Relaxed structures from a DFT study of interstitial H near the interface of SiO2 on the polar faces of 4H-SiC (model 3)

They can include metastable forms and reference structures, such as a clean host or a free molecule. Learned potentials proposed many of the starting structures, and made any amorphous part.

A periodic cell (C91H9O62Si119, charge -1), relaxed in r2SCAN:
281
Lattice="11.0972 0 0 -0.4268 11.089 0 -0.2774 0.1456 26.3739" pbc="T T T"
C 4.118 4.503 0.601
C 3.268 7.49 0.576
C 0.033 0.057 0.734
C 8.027 0.795 0.66
C 5.023 1.53 0.686
C 1.954 2.188 0.739
C 10.124 3.017 0.714
C 7.126 3.769 0.667
C 1.149 5.225 0.731
C 6.307 6.713 0.746
C 5.505 9.651 0.664
C 9.292 5.971 0.777
C 0.327 8.177 0.777
C 8.505 8.989 0.807
C 2.41 10.414 0.827
Si 3.71 2.756 1.227
Si 9.767 1.268 1.265
Si 6.731 2.031 1.301
Si 0.721 3.502 1.324
Si 8.843 4.246 1.31
Si 5.844 4.987 1.299
Si 2.859 5.745 1.258
Si 8.024 7.208 1.331
Si 5.008 7.946 1.29
Si 4.183 10.889 1.272
Si -0.11 6.46 1.356
Si 2.023 8.662 1.363
Si 10.224 9.45 1.396
Si 7.169 10.189 1.359
Si 1.62 0.548 1.608
C 9.725 1.277 3.187
C 6.721 2.023 3.187
C 3.717 2.762 3.153
C 0.742 3.499 3.215
C 8.849 4.238 3.201
C 5.853 4.982 3.184
C 2.879 5.733 3.166
C -0.103 6.46 3.237
C 8.011 7.218 3.214
C 5.004 7.943 3.184
C 2.034 8.667 3.247
C 7.16 10.165 3.228
C 4.163 10.89 3.185
C 10.172 9.427 3.269
C 1.609 0.544 3.396
Si 6.295 0.299 3.841
Si 8.434 2.51 3.829
Si 5.431 3.257 3.813
Si 2.453 4.002 3.82
Si 7.572 5.476 3.829
Si 4.578 6.217 3.825
Si 6.718 8.433 3.84
Si 3.339 1.048 3.878
Si 0.306 1.794 3.898
Si 10.56 4.736 3.851
Si 1.605 6.945 3.863
Si 9.721 7.697 3.87
Si 3.738 9.17 3.852
Si 0.762 9.887 3.937
Si 8.874 10.654 3.865
C 6.295 0.293 5.729
C 8.432 2.51 5.724
C 5.437 3.254 5.709
C 2.458 3.999 5.721
C 10.567 4.736 5.74
C 7.574 5.473 5.72
C 4.583 6.216 5.718
C 6.717 8.426 5.729
C 3.736 9.172 5.744
C 3.324 1.043 5.761
C 0.316 1.785 5.774
C 1.607 6.95 5.751
C 9.715 7.693 5.756
C 0.756 9.899 5.806
C 8.864 10.646 5.753
Si 6.719 2.02 6.348
Si 5.862 4.982 6.345
Si 1.606 0.551 6.403
Si 9.708 1.282 6.382
Si 3.736 2.771 6.366
Si 0.753 3.511 6.381
Si 8.859 4.241 6.353
Si 2.883 5.72 6.372
Si -0.101 6.461 6.382
Si 8.003 7.197 6.363
Si 5.01 7.936 6.369
Si 2.038 8.669 6.405
Si 10.138 9.413 6.409
Si 7.151 10.148 6.366
Si 4.167 10.892 6.383
C 6.717 2.014 8.225
C 3.728 2.768 8.243
C 8.867 4.244 8.229
C 5.859 4.981 8.226
C 8.007 7.197 8.239
C 7.151 10.138 8.245
C 1.6 0.55 8.29
C 9.712 1.276 8.252
C 0.758 3.508 8.263
C 2.879 5.722 8.256
C -0.095 6.467 8.264
C 5.007 7.932 8.253
C 2.034 8.673 8.285
C 10.139 9.414 8.292
C 4.158 10.887 8.259
Si 7.152 3.748 8.836
Si 10.984 0.052 8.936
Si 8.005 0.775 8.867
Si 4.999 1.532 8.873
Si 2.034 2.277 8.921
Si 10.143 2.999 8.877
Si 4.148 4.486 8.885
Si 1.176 5.234 8.909
Si 9.294 5.976 8.88
Si 6.302 6.708 8.868
Si 3.303 7.439 8.925
Si 0.329 8.187 8.936
Si 8.432 8.911 8.916
Si 5.444 9.655 8.893
Si 2.451 10.399 8.922
C 7.997 0.763 10.732
C 10.145 2.989 10.749
C 7.156 3.749 10.696
C 6.307 6.709 10.741
C 4.989 1.53 10.75
C 2.037 2.282 10.823
C 4.14 4.486 10.771
C 1.173 5.234 10.801
C 9.31 5.979 10.761
C 3.292 7.436 10.827
C 0.337 8.193 10.834
C 8.437 8.894 10.811
C 5.444 9.65 10.774
C 2.446 10.405 10.81
C 10.547 11.141 10.839
Si 6.718 2.013 11.288
Si 8.877 4.242 11.315
Si 5.867 4.981 11.309
Si 9.658 1.287 11.44
Si 0.735 3.511 11.42
Si 8.011 7.156 11.438
Si 5.017 7.921 11.4
Si 7.164 10.135 11.428
Si 4.165 10.885 11.399
Si 1.593 0.554 11.46
Si 3.754 2.775 11.465
Si 2.867 5.705 11.469
Si -0.088 6.471 11.458
Si 2.032 8.7 11.509
Si 10.136 9.401 11.489
C 6.709 1.994 13.094
C 8.902 4.259 13.136
C 5.848 4.985 13.123
C 1.599 0.607 13.34
C 9.602 1.329 13.336
C 0.712 3.519 13.293
C 5.024 7.891 13.271
C 7.185 10.124 13.299
C 4.188 10.884 13.275
C 3.788 2.785 13.432
C 2.863 5.687 13.416
C -0.063 6.469 13.374
C 8.006 7.102 13.365
C 2.046 8.747 13.428
C 10.135 9.366 13.367
Si 6.34 0.316 13.775
Si 8.282 2.649 13.848
Si 3.359 1.028 13.914
Si 0.217 1.792 13.881
Si 5.641 3.296 13.886
Si 10.518 4.752 13.889
Si 7.527 5.267 13.88
Si 4.625 6.147 13.856
Si 6.745 8.381 13.857
Si 2.393 3.927 14.025
Si 1.647 7.019 14.013
Si 9.707 7.665 13.974
Si 3.817 9.163 13.958
Si 0.675 10.057 14.139
Si 8.966 10.681 14.12
H 10.411 11.009 14.89
C 7.157 3.727 15.105
O 6.393 0.563 15.395
O 3.462 0.903 15.544
O 0.043 2.054 15.479
O 10.212 4.834 15.53
O 4.815 5.92 15.475
H 9.707 7.667 15.462
O 6.667 8.238 15.487
O 4.183 9.134 15.597
O 2.106 3.676 15.675
O 1.808 7.19 15.654
O 8.365 10.611 15.701
O 1.187 10.163 15.764
H 7.166 3.716 16.191
Si 1.058 2.708 16.529
Si 5.498 8.731 16.494
Si 7.029 11.084 16.467
Si 2.469 0.185 16.596
Si 10.527 4.919 17.107
Si 4.667 6.026 17.067
Si 1.863 6.791 17.211
O 1.712 1.457 17.305
O 6.204 9.946 17.305
O 7.822 1.198 17.476
O 3.134 5.849 17.507
O 0.523 6.006 17.488
O 5.159 7.513 17.511
O 0.116 3.523 17.57
O 5.476 4.844 17.801
O 2.816 10.615 17.847
O 9.322 5.477 18.054
O 1.865 7.894 18.404
Si 7.562 1.663 18.97
O 7.026 3.186 19.048
Si 5.717 4.118 19.217
Si 9.653 6.289 19.446
O 10.532 7.672 19.433
Si 2.607 10.566 19.442
O 6.493 0.691 19.726
O 4.466 3.198 19.682
Si 0.938 8.251 19.696
O 8.97 1.583 19.774
O 1.17 9.865 19.816
O 8.208 6.703 20.029
O 3.833 9.634 19.968
O 3.072 0.957 20.118
O 5.988 5.258 20.331
O 10.453 5.208 20.376
O 5.915 7.914 20.508
Si 3.854 2.197 20.808
Si 6.79 6.584 20.78
Si 4.796 8.946 21.063
O 1.397 7.663 21.152
Si 6.273 0.613 21.34
Si 9.049 1.691 21.376
O 5.032 1.565 21.731
O 2.917 3.052 21.802
O 9.411 3.195 21.795
Si 10.354 4.5 21.82
O 5.581 10.171 21.8
O 10.133 0.672 21.998
O 7.612 1.239 22.002
O 2.772 5.699 22.094
O 3.858 8.097 22.062
Si 2.483 7.284 22.289
O 7.103 6.41 22.366
O 0.678 4.134 22.469
Si 2.278 4.261 22.647
O 9.629 5.551 22.79
O 8.736 9.649 23.246
Si 8.243 6.01 23.428
Si 9.501 11.068 23.436
O 2.021 7.608 23.85
O -0.126 11.023 24.104
O 2.683 4.212 24.231
O 8.671 7.291 24.299
Si 8.058 8.752 24.412
O 9.034 0.841 24.462
O 7.736 4.938 24.496
O 6.451 8.628 24.513
O 5.261 4.12 24.604
O 7.151 2.443 24.653
O 3.961 9.121 24.677
O 5.961 11.115 24.658
O 4.083 6.413 24.751
Si 3.17 7.739 25.043
Si 3.911 4.832 25.113
Si 7.595 1.003 25.184
Si 6.745 3.883 25.192
Si 5.385 9.685 25.184
Si 0.819 0.394 25.555
O 1.361 1.968 25.691
O 8.54 9.448 25.781
O 1.743 10.549 25.775
H 4.752 1.659 25.961
H 9.88 3.184 25.989
H 0.82 5.365 26.006
H 6.048 6.855 26.025
H 9.051 6.131 26.063
H 0.049 8.334 26.053

A periodic cell (C91H9O62Si119, charge -1), relaxed in r2SCAN:
281
Lattice="11.0972 0 0 -0.4268 11.089 0 -0.2774 0.1456 26.3739" pbc="T T T"
C 4.119 4.491 0.604
C 3.272 7.479 0.59
C 0.033 0.048 0.738
C 8.027 0.784 0.665
C 5.024 1.52 0.691
C 1.954 2.179 0.744
C 10.125 3.008 0.72
C 7.129 3.758 0.673
C 1.151 5.216 0.737
C 5.505 9.64 0.671
C 9.294 5.962 0.783
C 6.309 6.704 0.752
C 0.329 8.168 0.782
C 8.506 8.979 0.812
C 2.41 10.405 0.831
Si 3.711 2.746 1.232
Si 9.767 1.259 1.269
Si 6.732 2.021 1.306
Si 0.722 3.493 1.33
Si 8.845 4.237 1.316
Si 5.846 4.977 1.302
Si 2.862 5.733 1.265
Si 8.026 7.199 1.337
Si 5.011 7.936 1.299
Si 4.184 10.879 1.277
Si -0.108 6.451 1.362
Si 2.025 8.653 1.37
Si 10.226 9.441 1.4
Si 7.17 10.18 1.365
Si 1.62 0.539 1.613
C 9.726 1.27 3.192
C 6.723 2.015 3.192
C 3.718 2.754 3.158
C 0.743 3.492 3.221
C 8.851 4.23 3.207
C 5.855 4.974 3.188
C 2.88 5.724 3.172
C -0.101 6.454 3.243
C 8.013 7.211 3.22
C 5.006 7.935 3.192
C 7.161 10.157 3.233
C 4.164 10.882 3.19
C 2.035 8.66 3.253
C 10.173 9.42 3.275
C 1.61 0.537 3.401
Si 6.296 0.291 3.846
Si 8.435 2.503 3.833
Si 5.433 3.249 3.817
Si 2.454 3.994 3.826
Si 7.573 5.469 3.834
Si 4.58 6.209 3.83
Si 6.72 8.426 3.846
Si 3.339 1.041 3.883
Si 0.307 1.787 3.904
Si 10.562 4.73 3.857
Si 1.606 6.938 3.869
Si 9.722 7.69 3.876
Si 3.739 9.163 3.858
Si 0.763 9.88 3.943
Si 8.876 10.647 3.87
C 6.296 0.287 5.736
C 8.433 2.504 5.728
C 5.439 3.248 5.713
C 2.459 3.993 5.726
C 10.569 4.732 5.747
C 7.575 5.469 5.725
C 4.583 6.21 5.722
C 6.718 8.422 5.735
C 3.736 9.166 5.749
C 3.325 1.037 5.765
C 0.317 1.781 5.78
C 1.608 6.944 5.757
C 9.716 7.689 5.762
C 0.757 9.895 5.811
C 8.865 10.641 5.758
Si 5.863 4.977 6.348
Si 1.607 0.546 6.41
Si 9.71 1.278 6.386
Si 6.72 2.014 6.351
Si 3.737 2.765 6.37
Si 0.755 3.507 6.388
Si 8.861 4.235 6.357
Si 2.884 5.714 6.377
Si -0.099 6.458 6.391
Si 8.004 7.194 6.368
Si 5.011 7.93 6.372
Si 2.037 8.663 6.412
Si 10.139 9.409 6.415
Si 7.153 10.142 6.373
Si 4.167 10.886 6.386
C 6.718 2.01 8.228
C 3.73 2.763 8.245
C 8.869 4.239 8.231
C 5.861 4.977 8.227
C 8.008 7.197 8.244
C 1.602 0.547 8.298
C 9.713 1.274 8.257
C 0.759 3.507 8.271
C 2.88 5.718 8.261
C -0.094 6.468 8.273
C 5.006 7.927 8.254
C 2.031 8.669 8.292
C 10.14 9.414 8.299
C 7.153 10.134 8.255
C 4.157 10.883 8.263
Si 7.153 3.744 8.838
Si 10.986 0.052 8.939
Si 8.007 0.775 8.87
Si 5 1.528 8.877
Si 2.037 2.276 8.929
Si 10.145 2.997 8.883
Si 4.151 4.48 8.888
Si 1.177 5.233 8.921
Si 9.293 5.971 8.881
Si 6.303 6.705 8.87
Si 3.301 7.435 8.927
Si 8.439 8.908 8.925
Si 5.441 9.65 8.891
Si 2.451 10.392 8.931
Si 0.327 8.191 8.951
C 8.002 0.762 10.74
C 7.159 3.744 10.695
C 6.309 6.708 10.741
C 10.978 0.061 10.844
C 4.991 1.525 10.753
C 2.04 2.284 10.831
C 10.148 2.988 10.758
C 4.145 4.479 10.768
C 1.172 5.242 10.811
C 9.305 5.975 10.752
C 3.293 7.433 10.823
C 8.448 8.899 10.832
C 5.438 9.644 10.77
C 2.444 10.394 10.821
C 0.329 8.209 10.855
Si 6.717 2.012 11.291
Si 8.877 4.242 11.319
Si 5.869 4.976 11.307
Si 9.667 1.29 11.442
Si 0.739 3.519 11.431
Si 8.014 7.149 11.438
Si 5.013 7.912 11.398
Si 7.148 10.13 11.397
Si 4.161 10.883 11.402
Si 1.601 0.555 11.458
Si 3.759 2.773 11.477
Si 2.878 5.704 11.476
Si -0.102 6.483 11.466
Si 2.036 8.676 11.534
Si 10.145 9.431 11.52
C 6.713 1.988 13.099
C 8.908 4.248 13.132
C 5.863 4.979 13.118
C 1.595 0.586 13.341
C 0.711 3.529 13.307
C -0.115 6.505 13.337
C 5.02 7.88 13.268
C 7.133 10.106 13.271
C 4.179 10.874 13.278
C 9.614 1.302 13.372
C 3.79 2.773 13.439
C 2.909 5.669 13.376
C 8.009 7.108 13.358
C 2.054 8.676 13.452
C 10.142 9.462 13.473
Si 6.309 0.324 13.779
Si 4.628 6.131 13.843
Si 6.726 8.344 13.85
Si 3.353 1.021 13.927
Si 0.241 1.811 13.872
Si 8.28 2.658 13.864
Si 5.637 3.294 13.886
Si 10.523 4.787 13.912
Si 7.538 5.256 13.878
Si 9.703 7.681 13.993
Si 3.815 9.143 13.967
Si 8.776 10.658 14.002
Si 2.396 3.951 14.053
Si 0.808 9.963 14.071
Si 1.611 6.82 14.206
H 1.222 5.518 15.027
C 7.149 3.725 15.108
O 6.44 0.544 15.399
O 0.088 1.928 15.489
O 10.064 4.787 15.523
O 4.818 5.915 15.466
H 9.691 7.651 15.479
O 6.695 8.22 15.479
O 3.414 0.807 15.552
O 4.25 9.187 15.586
O 8.454 10.663 15.641
O 2.213 3.5 15.673
O 0.961 10.256 15.724
O 1.992 7.505 15.753
H 7.163 3.724 16.194
Si 1.088 2.665 16.526
Si 5.531 8.728 16.488
Si 7.101 11.077 16.454
Si 2.372 0.147 16.597
Si 10.535 4.953 17.055
Si 4.637 6.025 17.055
Si 1.878 6.852 17.221
O 0.469 6.134 17.308
O 6.3 9.92 17.288
O 1.69 1.424 17.364
O 7.9 1.173 17.476
O 0.186 3.584 17.509
O 3.101 5.824 17.482
O 5.137 7.517 17.494
O 5.456 4.857 17.804
O 2.687 10.494 17.823
O 9.351 5.443 18.065
O 1.88 7.797 18.547
Si 7.58 1.655 18.957
O 7.001 3.161 18.997
Si 5.693 4.091 19.198
Si 2.561 10.509 19.433
Si 9.634 6.241 19.464
O 10.503 7.63 19.469
O 4.444 3.158 19.642
O 6.519 0.663 19.699
O 8.972 1.619 19.79
Si 0.903 8.199 19.775
O 3.826 9.611 19.938
O 1.143 9.815 19.878
O 8.177 6.642 20.026
O 3.049 0.919 20.074
O 5.969 5.195 20.349
O 10.439 5.16 20.39
O 5.874 7.851 20.518
Si 3.832 2.158 20.769
Si 6.764 6.529 20.789
Si 4.768 8.913 21.047
O 1.312 7.626 21.248
Si 6.267 0.579 21.308
Si 9.033 1.686 21.395
O 5.013 1.521 21.684
O 2.913 3.028 21.774
Si 10.352 4.475 21.846
O 5.577 10.136 21.767
O 9.392 3.18 21.854
O 10.117 0.657 22
O 7.591 1.215 21.995
O 2.771 5.681 22.109
O 3.805 8.102 22.056
Si 2.455 7.26 22.327
O 7.099 6.367 22.374
O 0.682 4.104 22.481
Si 2.286 4.231 22.642
O 9.645 5.55 22.803
O 8.737 9.633 23.252
Si 8.248 5.99 23.434
Si 9.498 11.054 23.439
O 2.012 7.58 23.89
O -0.129 11.017 24.107
O 2.703 4.177 24.223
O 8.659 7.276 24.305
Si 8.054 8.739 24.417
O 9.028 0.826 24.464
O 7.76 4.911 24.506
O 6.447 8.616 24.516
O 5.275 4.118 24.607
O 7.145 2.427 24.659
O 3.958 9.104 24.687
O 5.956 11.101 24.663
O 4.084 6.398 24.76
Si 3.917 4.815 25.114
Si 3.173 7.722 25.064
Si 7.591 0.988 25.188
Si 6.754 3.87 25.198
Si 5.382 9.671 25.191
Si 0.818 0.386 25.558
O 1.359 1.961 25.695
O 8.538 9.436 25.785
O 1.742 10.542 25.779
H 4.754 1.649 25.966
H 9.882 3.177 25.995
H 0.822 5.356 26.012
H 6.05 6.848 26.032
H 9.052 6.122 26.069
H 0.052 8.324 26.058

A periodic cell (C91H9O62Si119, net moment 1 μB), relaxed in r2SCAN:
281
Lattice="11.0972 0 0 -0.4268 11.089 0 -0.2774 0.1456 26.3739" pbc="T T T"
C 4.12 4.501 0.597
C 3.27 7.489 0.58
C 0.035 0.058 0.738
C 8.029 0.793 0.661
C 5.026 1.531 0.689
C 1.956 2.189 0.742
C 10.127 3.018 0.718
C 7.131 3.768 0.669
C 1.151 5.226 0.735
C 6.309 6.713 0.749
C 5.506 9.65 0.665
C 9.295 5.973 0.782
C 0.33 8.178 0.781
C 8.507 8.987 0.809
C 2.412 10.415 0.832
Si 3.713 2.757 1.225
Si 9.769 1.269 1.263
Si 6.734 2.032 1.3
Si 0.723 3.503 1.325
Si 8.846 4.248 1.311
Si 5.847 4.986 1.296
Si 2.863 5.744 1.256
Si 8.026 7.209 1.333
Si 5.009 7.946 1.29
Si 4.186 10.889 1.271
Si -0.107 6.461 1.358
Si 2.026 8.662 1.364
Si 10.226 9.451 1.396
Si 7.171 10.189 1.358
Si 1.622 0.55 1.61
C 9.727 1.282 3.19
C 6.724 2.027 3.189
C 3.72 2.767 3.156
C 0.744 3.504 3.22
C 8.852 4.242 3.206
C 5.856 4.985 3.186
C 2.882 5.735 3.17
C -0.099 6.464 3.243
C 8.014 7.221 3.22
C 5.007 7.945 3.188
C 7.163 10.168 3.23
C 4.166 10.893 3.188
C 2.037 8.67 3.252
C 10.175 9.431 3.273
C 1.612 0.549 3.4
Si 6.298 0.304 3.838
Si 8.437 2.514 3.828
Si 5.434 3.261 3.811
Si 2.455 4.006 3.821
Si 7.574 5.479 3.829
Si 4.581 6.219 3.824
Si 6.721 8.436 3.838
Si 3.342 1.054 3.876
Si 0.309 1.799 3.897
Si 10.562 4.741 3.853
Si 1.608 6.948 3.864
Si 9.724 7.7 3.87
Si 3.741 9.173 3.851
Si 0.767 9.891 3.934
Si 8.878 10.659 3.862
C 6.298 0.302 5.731
C 8.434 2.517 5.729
C 5.44 3.262 5.713
C 2.459 4.005 5.729
C 10.569 4.744 5.75
C 7.576 5.479 5.728
C 4.585 6.22 5.723
C 6.721 8.432 5.733
C 3.739 9.177 5.747
C 3.328 1.052 5.764
C 0.32 1.794 5.778
C 1.61 6.954 5.759
C 9.719 7.7 5.762
C 0.763 9.907 5.806
C 8.869 10.655 5.755
Si 6.721 2.029 6.345
Si 5.865 4.987 6.346
Si 1.611 0.56 6.398
Si 9.713 1.293 6.378
Si 3.739 2.781 6.367
Si 0.754 3.519 6.385
Si 8.861 4.247 6.355
Si 2.887 5.724 6.374
Si -0.097 6.469 6.385
Si 8.007 7.204 6.363
Si 5.014 7.94 6.364
Si 2.041 8.674 6.403
Si 10.147 9.422 6.399
Si 7.153 10.156 6.356
Si 4.17 10.899 6.375
C 6.718 2.027 8.23
C 8.867 4.251 8.239
C 5.864 4.988 8.235
C 8.014 7.207 8.25
C 7.153 10.151 8.238
C 1.606 0.562 8.293
C 9.717 1.291 8.256
C 3.732 2.781 8.252
C 0.756 3.519 8.278
C 2.884 5.726 8.269
C -0.092 6.478 8.278
C 5.009 7.936 8.254
C 2.035 8.679 8.293
C 10.152 9.43 8.285
C 4.16 10.895 8.257
Si 7.155 3.76 8.847
Si 10.99 0.068 8.924
Si 8.008 0.79 8.851
Si 4.999 1.539 8.868
Si 2.039 2.29 8.921
Si 10.139 3.015 8.889
Si 4.159 4.496 8.899
Si 1.18 5.244 8.916
Si 9.299 5.976 8.885
Si 6.304 6.712 8.867
Si 3.305 7.443 8.92
Si 0.328 8.2 8.939
Si 8.447 8.934 8.888
Si 5.443 9.661 8.874
Si 2.455 10.406 8.914
C 8.002 0.779 10.719
C 4.984 1.533 10.749
C 7.156 3.754 10.718
C 6.315 6.714 10.748
C -0.113 0.082 10.835
C 2.041 2.299 10.831
C 10.134 3.011 10.781
C 4.158 4.498 10.804
C 1.175 5.247 10.817
C 9.312 5.978 10.777
C 3.294 7.437 10.83
C 8.465 8.941 10.777
C 5.441 9.652 10.759
C 2.448 10.408 10.81
C 0.332 8.213 10.861
Si 6.713 2.012 11.275
Si 1.605 0.57 11.442
Si 9.659 1.302 11.432
Si 0.734 3.525 11.425
Si 8.855 4.251 11.374
Si 5.891 4.985 11.357
Si 8.032 7.211 11.366
Si 5.019 7.92 11.385
Si 7.158 10.149 11.358
Si 4.165 10.888 11.387
Si 3.759 2.783 11.473
Si 2.871 5.707 11.482
Si -0.09 6.481 11.468
Si 2.045 8.698 11.494
Si 10.152 9.454 11.494
C 6.697 1.969 13.073
C 8.846 4.27 13.242
C 5.905 4.985 13.207
C 8.057 7.245 13.229
C 7.148 10.127 13.227
C 1.606 0.604 13.327
C 0.7 3.531 13.306
C 5.027 7.88 13.258
C 4.181 10.872 13.271
C 9.6 1.315 13.36
C 2.864 5.681 13.439
C -0.073 6.492 13.391
C 2.076 8.72 13.436
C 3.796 2.787 13.451
C 10.17 9.487 13.457
Si 6.317 0.305 13.759
Si 7.595 5.538 13.825
Si 6.74 8.391 13.801
Si 3.364 1.028 13.919
Si 0.23 1.807 13.854
Si 8.226 2.62 13.906
Si 5.654 3.261 13.909
Si 10.503 4.766 13.927
Si 4.632 6.138 13.884
Si 1.644 6.994 14.048
Si 9.718 7.725 13.98
Si 3.851 9.151 13.97
Si 8.783 10.666 13.981
Si 2.388 3.919 14.052
Si 0.813 10.006 14.066
C 6.987 3.181 15.341
O 6.435 0.384 15.388
O 6.71 8.244 15.426
O 3.437 0.843 15.543
O 0.085 1.874 15.469
O 4.8 5.925 15.493
H 9.628 7.665 15.459
O 10.255 4.828 15.56
O 4.224 9.103 15.606
O 8.483 10.632 15.62
O 2.056 3.635 15.688
O 1.762 7.17 15.69
O 1.023 10.246 15.715
H 7.22 4.09 15.898
H 6.739 2.417 16.06
Si 1.019 2.645 16.536
Si 5.562 8.695 16.482
Si 7.131 11.002 16.455
Si 2.413 0.164 16.598
Si 10.53 4.875 17.146
Si 4.703 6.014 17.09
O 1.715 1.44 17.341
Si 1.867 6.75 17.252
O 6.338 9.86 17.306
O 7.919 1.102 17.47
O 0.02 3.418 17.548
O 3.175 5.864 17.537
O 5.241 7.489 17.506
O 0.599 5.867 17.563
O 5.508 4.814 17.785
O 2.743 10.529 17.814
O 9.326 5.482 18.05
O 1.837 7.871 18.417
Si 7.611 1.608 18.953
O 7.05 3.123 18.971
Si 5.752 4.061 19.191
O 10.516 7.658 19.427
Si 2.598 10.525 19.429
Si 9.641 6.275 19.46
O 4.493 3.146 19.637
O 6.532 0.642 19.696
Si 0.918 8.226 19.719
O 9.005 1.566 19.774
O 1.167 9.836 19.84
O 3.845 9.604 19.926
O 8.197 6.69 20.032
O 3.08 0.929 20.069
O 6.031 5.181 20.32
O 10.444 5.185 20.37
O 5.874 7.837 20.51
Si 3.866 2.164 20.773
Si 6.785 6.532 20.787
Si 4.785 8.911 21.046
O 1.364 7.625 21.168
Si 6.29 0.572 21.311
Si 9.061 1.675 21.38
O 5.039 1.517 21.688
O 2.942 3.041 21.761
O 9.411 3.182 21.801
Si 10.364 4.481 21.821
O 5.598 10.13 21.764
O 10.143 0.659 22.005
O 7.617 1.215 21.982
O 2.783 5.689 22.092
O 3.819 8.112 22.055
Si 2.467 7.268 22.299
O 0.698 4.108 22.446
O 7.107 6.359 22.37
Si 2.299 4.239 22.627
O 9.653 5.544 22.789
O 8.736 9.641 23.25
Si 8.261 5.988 23.429
Si 9.504 11.058 23.443
O 2.01 7.595 23.858
O -0.125 11.013 24.112
O 2.708 4.184 24.21
O 8.669 7.28 24.293
Si 8.057 8.741 24.413
O 9.034 0.838 24.461
O 7.779 4.91 24.504
O 6.45 8.615 24.517
O 5.283 4.141 24.601
O 7.137 2.431 24.655
O 3.959 9.115 24.678
O 5.965 11.103 24.655
O 4.076 6.409 24.75
Si 3.166 7.735 25.045
Si 3.918 4.826 25.104
Si 7.594 0.995 25.182
Si 6.759 3.879 25.192
Si 5.385 9.676 25.183
Si 0.823 0.394 25.557
O 1.362 1.969 25.695
O 8.542 9.437 25.782
O 1.746 10.55 25.781
H 4.755 1.66 25.963
H 9.883 3.188 25.993
H 0.821 5.367 26.009
H 6.051 6.857 26.028
H 9.054 6.133 26.067
H 0.053 8.334 26.057
